First-principles data

## monoclinic Al8Mo3 (C2/m), off-center Cl on the Al site, Wyckoff 4i Al site, nearest atom Al at 2.65 Å, cell angle β = 101°
LAK + defect scattering theory results
remark: not checked against measurements; only the initial slope, as a whole at.% may add far less; may not be converged with the cell's size
direction-averaged residual resistivity per atomic percent in the dilute limit: 18300 μΩ cm per at.%

## β-Si3N4, B_Si-Ge_Si pair, charge 0, spin 1/2, about Cs symmetry, nucleus: Si with 4 N at 1.73 to 1.76 Å, 3.22 Å from the atom with the most spin, mean of 2 alike
DD-PBE0 on HSE06 geometries results
Voronoi spin population of the atom: 0.000 electrons

## amorphous In-Ga-Zn-O (In:Ga:Zn = 3:1:1), O atom (neighbours Zn at 1.89 Å (which has 4 O), In at 2.19 Å (6 O), In at 2.21 Å (5 O), In at 2.27 Å (5 O); 3.0 Å from the defect) at an O vacancy (charge 0; the missing O was bonded to 3 In and 1 Zn; nearest metals In at 2.0 Å, In at 2.1 Å, Zn at 2.5 Å, In at 2.7 Å and Zn at 2.9 Å), broadening of 1 eV, energy axis shifted so the ZnO peak matches experiment
r²SCAN with a full core hole results
remark: such values missed their lab check; a learned potential made the glass; it may ionize in a larger cell
E_onset (O K-edge, σ = 0.25 Mb): 531.37 eV
centroid energy of the O K-edge absorption spectrum between 528 and 548 eV: 537.86 eV
oxygen K-edge absorption peak energy (1st of 2 peaks): 533.8 eV
absorption peak position E_peak at the O K edge (peak 2 of 2): 538.1 eV

## c-BN, C_N-Si_B pair, charge +1, spin 1/2, about C3v symmetry, nucleus: B with 3 N at 1.56 to 1.58 Å and 1 C at 1.57 Å, 1.57 Å from the atom with the most spin, mean of 3 alike
r²SCAN on HSE06 geometries results
remark: probably depends on the cell's size; in a test radical the isotropic part was over 25% off the all-electron value
isotropic hyperfine parameter a for ¹¹B: -10.7 MHz
A_dip(¹¹B) (A∥ = A_iso + 2A_dip): 1.46 MHz

## initially clean Cu2O(111) with 7.3 nm⁻² of O replaced, each by 2 Cl, 1.24 nm² surface cell
HSE06//r²SCAN+rVV10 results
remark: a rebuilt layer, which a real surface needn't reach
shift of the vacuum level from the unmodified surface, relative to the potential deep in the slab: 1.59 eV

## amorphous indium-gallium oxide (1:2 In:Ga), O atom (bonded to 1 In and 2 Ga; 2.88 Å from the defect) at interstitial H (charge -1; as H on metal; nearest metals Ga at 1.8 Å, In at 2.1 Å, In at 2.4 Å, In at 3.3 Å and Ga at 3.5 Å)
r2SCAN results
remark: such values missed their lab check; a learned potential made the glass; usually not the lowest form at this charge; includes a lasting rearrangement of the glass
electric quadrupole coupling constant C_Q of the O-17 nucleus: 3.67 MHz
asymmetry parameter of the nuclear quadrupole interaction: 0.89

## aqueous [Hg(C2H4NO2)(OH)(H2O)], distorted seesaw, singlet, ligand bound by 1 amine N and 1 carboxyl O; ligand, in any protonation state: glycinate
B3LYP-D4/C-PCM with no outer waters results
highest vibrational wavenumber in the harmonic approximation: 3844 cm⁻¹

## amorphous SiO2 on monolayer MoS2, Si atom (bonded to 4 O at 1.58 to 1.80 Å; 2.7 Å from the defect's centre; 3.8 Å into the amorphous SiO2 from the interface) at an O vacancy (charge +2; 1.8 Å into the amorphous SiO2 from the interface) in a stack
r²SCAN ΔSCF on HSE06+D3(BJ) geometries results
remark: atoms' shifts narrowly missed their lab check; one small model of the interface; includes a wider rearrangement of the stack; the frozen core made Si's shifts 12% too large in test molecules
EB(Si 2p, with defect) − EB(Si 2p, same atom without defect): 2.11 eV

## complex of a Si vacancy and 2 added H near the a-SiO2/a-InGaZnO4 interface, a-SiO2 side of interface 1, d = 1.8 Å
r2SCAN results
remark: one site in one model; this method missed its lab check
d(O-H), q = +2: 0.995 Å
harmonic O–H stretching wavenumber in charge state +2: 3119 cm⁻¹
anharmonic O–H stretching frequency, charge state +2: 2748 cm⁻¹
harmonic O–²H stretching frequency, charge state +2: 2271 cm⁻¹
ν_anh(O-D), charge +2: 2078 cm⁻¹

## C_O-F complex near the a-Al2O3/a-InGaZnO4 interface, a-InGaZnO4 side of interface 2, d = 6.3 Å
r2SCAN results
remark: one site in one model; includes a wider rearrangement of the stack; a lower state of another sort isn't counted; an unsure charge correction; its depth differs with its charge; not checked against measurements
ΔE of the passivation reaction with F2 molecules as reference, EF = midgap of a-InGaZnO4 (ΔE < 0 exothermic): -2.44 eV
reaction energy of passivation by HF with release of 1/2 H2, Fermi level at midgap of amorphous InGaZnO4 (negative = exothermic): 0.38 eV

## alpha-GaN, Cd_Ga-Mn_Ga pair, charge -1, spin 2, about Cs symmetry, nucleus: Ga with 4 N at 1.92 to 1.96 Å, 3.2 Å from the atom with the most spin, mean of 2 alike
r²SCAN on HSE06 geometries results
⁶⁹Ga nuclear quadrupole coupling eQV_zz/h: -4.60 MHz
Voronoi spin population of the atom: 0.013 electrons

## reaction Ru(dmpd)2* → Ru(dmpd)* + dmpd* on Ru(10-15) precovered with 5.9 NH per nm², 1.69 nm² cell, dmpd: 2,4-dimethylpentadienyl
rev-vdW-DF2 results
remark: this method missed its lab check on clean surfaces' barriers; the layer rearranges into a higher form than its reference, and a lower one may exist; the search may have missed a lower arrangement of the layer; DFT didn't follow the whole path
activation barrier relative to the adsorbed reactant: 0.22 eV
transition-state energy referenced to the vapour-phase reactant: -1.52 eV

## amorphous ZrF4 (a-ZrF4), reaction Zr* + 4 F* + HI(g) → Zr vacancy + ZrF3I(g) + HF(g) at a top Zr atom (originally bonded to 6 F), 1.39 nm² surface cell
r²SCAN+rVV10 results
remark: this method missed its lab check on which materials etch; one site of one small amorphous model
overall energy of reaction per atom etched: 3.28 eV

## substitutional Si on Co sites at the CoSi(001)/TiN(111) interface (B20 CoSi, Ti-terminated TiN), most strongly compressed Co site, area per antisite 1.15 nm², surface cells matched 6:15, θ = 0°, ε(TiN) = 1.5% and -2.4%
r2SCAN results
remark: not checked against measurements; an idealized interface, with no sites tried inside the TiN; r2SCAN probably overstates its magnetism; the host has moments that may be an artifact; the interface was relaxed in a higher electronic state
impurity segregation energy with respect to a substitutional lattice site in bulk CoSi (negative if bound): -0.19 eV

## cell of 16 CaO formula units in the NaCl structure with 4 Zn substituting for Ca, a single stress-free quasirandom cell with Cm symmetry, pseudocubic lattice constants a ≤ b ≤ c
LDA results
remark: not checked against measurements; functionals give different space groups; includes local shifts around the defects
average polar displacement of Ca along a: 0.004 Å
mean Ca polar displacement along the b axis: 0.004 Å
average Ca polar off-centering along c: 0.027 Å

## Br-capped Si(100)-(2×1) dimer surface, one Br per dimer atom, after F substitution of 5.1 Br per square nanometre, removal of one surface atom as SiF(g), 1.18 nm² surface cell
rev-vdW-DF2//r²SCAN+rVV10 results
remark: not checked against measurements; an upper bound
ΔE_removal at the most favorable site found, with any ligands drawn from the surface: 5.53 eV

## CH3C(CH2)CH3* on Al-terminated NiAl(100)
rev-vdW-DF2 results
remark: this method missed its lab check on binding energies
harmonic ΔG_ads at 200 °C, 10 Pa: -0.32 eV
harmonic ΔG_ads at 300 °C, 10 Pa: -0.05 eV
harmonic ΔG_ads at 400 °C, 10 Pa: 0.21 eV

## monoclinic ZrO2 (P21/c), Bi on Zr's site, net spin 0 μB at charge +1 and 1 μB at charge 0
DD-r²SCAN results
remark: one charge is never the lowest (negative U); the host also self-traps holes; such values missed their lab check
luminescence band width at 0 K for capture of a hole by the defect with charge 0: 0.58 eV

## orthorhombic TiSi2 (Fddd), suspended (010)-oriented film, 1.24 nm in thickness,, j ∥ [100], 300 K, a < b < c setting, 18 layers of atoms, top and bottom cleaved 0.72 Å beyond the next Ti layer to expose Si, top covered with an ordered array of 4.9 H adatoms per nm²
RPBE on rescaled r²SCAN geometries results
remark: not checked against measurements
width-normalised ballistic conductance for a chemical potential shift of -0.2 eV: 8.51 G₀/nm
width-normalised ballistic conductance for a chemical potential shift of -0.1 eV: 7.98 G₀/nm
width-normalised ballistic conductance for a chemical potential shift of +0.1 eV: 7.52 G₀/nm
width-normalised ballistic conductance for a chemical potential shift of +0.2 eV: 7.08 G₀/nm

## amorphous In-Zn oxide (In:Zn = 1:2), O atom (bonded to 2 In and 2 Zn; 2.53 Å from the defect) at an O vacancy holding one H (charge +1; as H on metal; the missing O was bonded to 2 In and 2 Zn; nearest metals Zn at 2.0 Å, In at 2.1 Å, Zn at 2.1 Å, In at 2.5 Å and Zn at 2.9 Å)
LAK on r²SCAN geometries results
remark: such values missed their lab check; a learned potential made the glass
electric quadrupole coupling constant C_Q of the O-17 nucleus: -3.10 MHz

## (100)-oriented tetragonal HfO2 film (P42/nmc) sandwiched between short-circuited tantalum-terminated TaN(111) electrodes, 8-cation-plane film at the polar phase's lattice, pseudocubic indices, 4-fold axis in-plane ∥ the polar phase's long axis, rock-salt TaN strained to fit the film, abrupt single-domain
RPBE on r²SCAN+rVV10 geometries results
remark: the same calculation in HSE06 missed its lab check; an electrode reconstructed
mean electron SBH of the two contacts: 0.81 eV
p-type SBH (average of both contacts): 4.00 eV

## TaBr5 + CH3CH2OH → Ta(CH3CH2O)Br4 + HBr (gas-phase protonolysis)
transition-state theory with Eckart tunneling on PW6B95-D3(BJ)//ωB97X-D3(BJ) results
remark: the same calculation in ωB97M-V missed its lab check on rates; overstated, as the saddle lies below the reactants
log₁₀ of the second-order rate constant (cm³ molecule⁻¹ s⁻¹) in the infinite-pressure limit at 100 °C: -13.8
log₁₀ of the second-order rate constant (cm³ molecule⁻¹ s⁻¹) in the infinite-pressure limit at 200 °C: -14.0
log₁₀ of the second-order rate constant (cm³ molecule⁻¹ s⁻¹) in the infinite-pressure limit at 300 °C: -14.1
log₁₀ of the second-order rate constant (cm³ molecule⁻¹ s⁻¹) in the infinite-pressure limit at 400 °C: -14.2

## Ti2N (P42/mnm), Zn on Ti's site, rich limits set by the pure elements or spontaneous vacancies, ignoring other compounds
r2SCAN results
remark: not checked against measurements
defect formation energy of dissolved Zn, Ti-rich chemical potentials, bulk Zn reference: 3.21 eV
defect formation energy of dissolved Zn, N-rich chemical potentials, bulk Zn reference: 1.01 eV

## reaction SiH2Cl2* → SiHCl2* + H* on Si-terminated PtSi(011) (axes b < a < c) precovered with 4.4 PF3 per nm², surface cell area 1.58 nm²
harmonic transition-state theory on r²SCAN+rVV10//rev-vdW-DF2 results
remark: the same calculation in rev-vdW-DF2 missed its lab check on clean surfaces' barriers; the layer has a lower arrangement that the search missed; the barrier may be too high, as the path starts above the reactants' lowest state; the layer rearranges into a higher form than its reference, and a lower one may exist; the search may have missed a lower arrangement of the layer
log10(kf/s⁻¹) at 200 °C: 4.0
log10(kf/s⁻¹) at 300 °C: 5.3
log10(kf/s⁻¹) at 400 °C: 6.3
log10(sr) at 300 °C, with sr the reactive sticking coefficient without blocking by the layer: -8.2